First-principles data

Calculations on the reaction PH2* → PH* + H* (decomposition of an adsorbed fragment; the group's H moves to a surface C atom that is bonded to its site) at two bonded surface atoms (C-PH2 and bare C) on diamond(110) that is otherwise H-covered (simulation cell of area 1.07 nm²) with transition-state theory on RPBE//r2SCAN+rVV10 (remark: r2SCAN+rVV10 missed its lab check on barriers) yield a log10 of the rate constant of crossing the barrier in s⁻¹ (700 °C) of 9.7, a log10 of the rate constant of crossing the barrier in s⁻¹ (900 °C) of 10.3 and a log10 of the rate constant of crossing the barrier in s⁻¹ (1100 °C) of 10.7. Calculations on the etch step (*Ge)2(*GeH)Ge(OH) + H2O(g) + H2O(g) → (*Ge)2Ge(OH)2 + *GeH2 + H2O(g) (H2O breaking the Ge-Ge dimer bond, with a second H2O as the proton's relay) on Ge(100)-(2×1), with one H on each dimer atom (1.28 nm² cell) with transition-state theory on RPBE//r2SCAN+rVV10 (remark: r2SCAN+rVV10 missed its lab check on barriers) yield a log10 of the rate constant of crossing the barrier in s⁻¹ (from the adsorbed state, 25 °C) of -9.9. With transition-state theory on r2SCAN+rVV10, we obtain for the reaction N2H4 → NH2* + NH2* (dissociative adsorption) on bare Cu(111) (0.88 nm² cell) (remark: this method missed its lab check on barriers) a log10 of the rate constant of crossing the barrier in s⁻¹ (from the adsorbed state, 400 °C) of 7.9. Calculations on the reaction GaCl2* → GaCl* + Cl* (decomposition of an adsorbed fragment; the group's Cl moves to a surface In atom that is three or more bonds from its site, and its Ga atom bonds to a surface N atom that is two bonds from its site) at two bonded surface atoms (In-H and N-GaCl2) on InN (10-10) surface, otherwise clean (surface supercell of 1.61 nm²) with transition-state theory on HSE06-D3(BJ)//r2SCAN+rVV10 (remark: r2SCAN+rVV10 missed its lab check on barriers; the surface rearranged as it relaxed) yield a log10 of the rate constant of crossing the barrier in s⁻¹ (from the start of the path, 400 °C) of 11.0, a log10 of the rate constant of crossing the barrier in s⁻¹ (from the start of the path, 550 °C) of 11.3 and a log10 of the rate constant of crossing the barrier in s⁻¹ (from the start of the path, 700 °C) of 11.6.